DFT results

When an O atom (bonded to 1 In, 1 Ga and 1 Zn; 3.65 Å from the defect) at an O vacancy (charge 0; the missing O was bonded to 1 In, 1 Ga and 1 Zn; nearest metals Ga at 1.5 Å, Zn at 1.8 Å, In at 1.8 Å, In at 3.4 Å and Zn at 3.4 Å) in InGaZnO₄ quenched into the amorphous state at 3 K ps⁻¹ is calculated with LAK on r2SCAN geometries (remark: such values missed their lab check; a learned potential made the glass), the quadrupole coupling C_Q of ¹⁷O is 3.05 MHz.